Calculated properties

Compound; System; Functional; Remark; Result
4H-silicon carbide; defect pair of a vanadium-for-Si substitution and a Cl-for-C substitution, most favourable atomic arrangement for each defect charge; DD-r2SCAN; "the spin is unsure; not checked against measurements"; "(+2/+1) double donor level above the valence band 2.29 eV; pressure coefficient of the (+2/+1) charge transition level with respect to the valence band edge 9 meV/GPa; pressure coefficient of the energy separation from the (+2/+1) level up to the CBM -6 meV/GPa"
hydroxylated α-Al2O3(0001), with 15.3 bridging OH per nm²; "Al atom (in a molecule with no bond to the surface; bonded to 3 C) of intact adsorbed Al2Me6, coverage 0.73 per nm²"; r2SCAN ΔSCF on r2SCAN+rVV10 geometries; "its lab check passed, but had no case like this; partly dissociated, with a bond stretched by over 18%; its calibration, in a metal, may not carry over"; EB(Al 2p3/2) (adsorbate-free surface E_vac = 0, calibrated to one experimental line) 76.84 eV
As-substituted Si3Ge (P-4m2, 0.521% of Si atoms replaced, dopant density 1.9×10²⁰ cm⁻³); ordered alloy, periodic neutral dopants, 2Si+2Ge neighbor site, undoped r2SCAN lattice parameters, site sym. mm2, w/o SOC; LAK on r2SCAN geometries; "the same calculation in HSE06 missed its lab check; another form is close in energy, and other methods may prefer it"; "Drude effective mass of the dopant-free host with as many conduction electrons, modelled with rigid bands 0.443 m₀; unscreened free-carrier plasma energy from rigid filling of the undoped host's conduction bands to the same electron concentration 0.766 eV"
amorphous InGaZnO4; reaction Zn-O + HCl → Zn-Cl + H-O of one molecule with one Zn-O bond, at one 1.98 Å bond picked as typical, with the attacked Zn bonded to 4 O, and the leaving O to 3 Zn and 1 In at angles of 86°, 109° and 114° to the bond; r2SCAN+rVV10; "this method missed its lab check on reaction energies; a learned potential made the glass; other bonds change too; the search is unsure in glasses with a metal; the molecule falls apart with no barrier; the attacked bond doesn't fully break; includes a lasting rearrangement of the glass"; E(product) − E(empty glass) − E(free molecule) 0.65 eV
reaction of NbH2Cl3 with H2 to form NbH3Cl2 and HCl in the gas phase; -; ωB97X-D3(BJ); -; "Δ‡S at 298 K and 1 bar (singlet PES, referenced to separated reactants) -124.6 J/(mol K); zero-point energy of the singlet transition state relative to the separated reactants 10.3 kJ/mol"
pristine Si(100) in the p(2×2) buckled-dimer reconstruction after an uptake of 5.1 HBr nm⁻²; recoil ejection of H from the surface, H atom 1.07 Å below the topmost atom, with 1 H-Si bond to the surface, 3.932 eV recoil along the outward surface normal, 1.18 nm² cell, 0 K, single trajectory; r2SCAN molecular dynamics; -; "hydrogen height increase Δh at 84.98 fs 3.52 Å; hydrogen height increase Δh at 96.96 fs 4.01 Å"
fluorinated monoclinic HfO2 (-111) with 18.3 fluorine atoms per square nanometre, after 4.6 replacements per square nanometre of an O atom by 2 fluorine atoms; one impact of a neutral 25 eV Ar atom, normally incident, aim offset 0.1 Å from the highest Hf atom, line passing F (1.2 Å above the top) at 1.35 Å and F (1.0 Å above the top) at 1.67 Å, slab 0 K, depth origin at the host's highest atom, increasing downward, negative above; r2SCAN molecular dynamics; one trajectory, not a mean; "projectile nearest-neighbour distance after 42.8 fs 2.32 Å; projectile nearest-neighbour distance after 53.2 fs 2.83 Å; projectile nearest-neighbour distance after 64 fs 3.33 Å; projectile nearest-neighbour distance after 74.9 fs 3.90 Å"
Co_5 on clean monoclinic ZrO2(-111); not reacted with the substrate; DFT (PBEsol); "the same calculation in r2SCAN+rVV10 missed its lab check; the flat form isn't level"; energy of the heaped or upright form relative to the flat-lying form -0.22 eV